DFT-r2SCAN predicts that B diffusion along the (21-31) twin boundary in hcp Ru (remark: this method missed its lab check) has an energy change on segregation from the lowest-energy site in bulk Ru (negative if energetically favourable) of -2.27 eV.
DFT-PBEsol predicts that interfacial diffusion of S at the Ru(0001)/TiN(111) coincidence interface with Ti-terminated TiN (16:13 supercell match, relative rotation 13.9°, with the strain (0.3% and 0.3%) applied to TiN) (remark: the same calculation in r2SCAN missed its lab check; an idealized interface) has an energy change on segregation from the lowest-energy site in bulk Ru (negative if energetically favourable) of -1.88 eV.